Computed values

compound	space group	case	method	formation energy [eV]
VSiSb	P4/nmm	neutral V vacancy, 24-atom cell, from the pure elements	PBEsol	2.31